rev-vdW-DF2 gives the reaction CH3C(CH2)O* + O* → CH3C(CH)O* + OH* on Ru(0001) (remark: not checked against measurements) a reaction energy relative to isolated adsorbed species, without coadsorbate interactions of 0.38 eV.

optB88-vdW//rev-vdW-DF2 predicts that the reaction Al(EtCp)Cl* → Al(EtCp)* + Cl* on Al-terminated RuAl(100) (remark: the same calculation in rev-vdW-DF2 missed its lab check; the top lies below the separated reactants or products) has an activation energy from the adsorbed reactant of 0.32 eV.

TASK predicts that oxygen vacancy (V_O) close to the interface between amorphous HfO2 and amorphous InGaZn4O7 (0.9 Å deep in the a-InGaZn4O7 layer measured from interface 2, bonded to 1 Hf, 1 In and 2 Zn) (remark: one site in one model; the same calculation in HSE06 missed its lab check) has a (+1/0) charge transition level above the VBM of amorphous InGaZn4O7 of 1.03 eV.

r2SCAN gives an O atom (bonded to 1 In, 1 Ga and 1 Zn; 3.54 Å from the defect) at interstitial H (charge +1; as a hydroxyl; nearest metals Ga at 2.4 Å, Ga at 2.4 Å, In at 2.9 Å, In at 3.1 Å and Ga at 3.1 Å) in amorphous In-Ga-Zn-O (In:Ga:Zn = 2:2:1) (remark: not checked against measurements; a learned potential made the glass; without the cell's charged background, about 0.2 eV higher per unit of positive charge; with the core hole its sign may differ) an initial-state O 1s core-level binding energy shift relative to the O average in the defect-free film of 0.35 eV and a change in the atom's initial-state O 1s binding energy on introducing the defect of 0.14 eV.

HSE06 on r2SCAN geometries predicts that an O atom (bonded to 1 In, 1 Ga and 1 Zn at 1.87 to 2.10 Å) in amorphous In-Ga-Zn-O (In:Ga:Zn = 1:3:2) (undefected host, quenched structure no. 3) (remark: such values missed their lab check; a learned potential made the glass) has an electric quadrupole coupling constant C_Q of the O-17 nucleus of 4.68 MHz.

ωB97M(2) with measured sublimation enthalpies predicts that the reaction Mo(PhEt)2(g) → Mo(s) + 3/2 cyclo[C(CHCH2)CHCHCHCHCH](g) + 2 C2H4(g) (PhEt: ethylbenzene) (remark: the same calculation in ωB97M-V missed its lab check) has an enthalpy change of the reaction at 298 K of 1.87 eV.

r2SCAN+rVV10 gives 1,3-cyclohexadiene adsorbed on bare Cu(111) (molecular adsorption, coverage 1.14 nm⁻²) a net atoms-in-molecules (Bader) charge on the adsorbate of -0.20 e and an adsorbate-induced work function change of -1.20 eV.

r2SCAN gives an Ag_Si center in beta-Si3N4 (spin state with total moment 1 μB for defect charge -2 and 0 μB for defect charge -3) (remark: from an extrapolated curve; such barriers missed their lab check, and real ones can be far lower) a hole capture barrier Eb (classical, CCD, initial charge state q = -3) of 1.91 eV.

PBE0-D3(BJ)//ωB97X-D3(BJ) predicts that the gas-phase DI channel e⁻ + TiF2 → 2e⁻ + TiF⁺ + F (remark: not checked against measurements) has a reaction threshold energy from thermochemistry at 0 K of 13.26 eV.

HSE06 on r2SCAN geometries gives an O atom (bonded to 4 In; 3.10 Å from the defect) at an O vacancy (charge +2; the missing O was bonded to 2 In and 1 Zn; nearest metals In at 2.0 Å, In at 2.1 Å, Zn at 2.8 Å, Zn at 3.3 Å and Zn at 3.5 Å) in amorphous ternary oxide containing indium and zinc in a mole ratio of 1 to 1 (remark: such values missed their lab check; a learned potential made the glass) an electric quadrupole coupling constant C_Q of the O-17 nucleus of -1.01 MHz.

r2SCAN+rVV10 gives the reaction Ga(CH3)3(g) → Ga(CH3)2* + CH3* (dissociative adsorption) at the two atoms of the upper terrace's last dimer (bare Si and bare Si) on otherwise H-covered Si(001)-(2×1) with SB steps (rebonded) (surface cell area 4.73 nm²) (remark: a bare dimer is flat rather than buckled in some state) a zero-point vibrational contribution to ΔE_ads in the pre-reaction state of 0.02 eV and a ZPE contribution to the overall reaction energy, from the separated reactants to the product of 0.07 eV.

LAK on r2SCAN geometries gives a Ga atom (bonded to 5 O; 3.07 Å from the defect) at interstitial H (charge -1; as H on metal; nearest metals In at 1.8 Å, In at 1.9 Å, Ga at 3.1 Å, Ga at 3.3 Å and In at 3.3 Å) in amorphous In-Ga-Zn-O (In:Ga:Zn = 10:1:1) (remark: such values missed their lab check; a learned potential made the glass; usually not the lowest form at this charge; includes a lasting rearrangement of the glass) a ⁷¹Ga quadrupolar coupling constant C_Q of -9.1 MHz.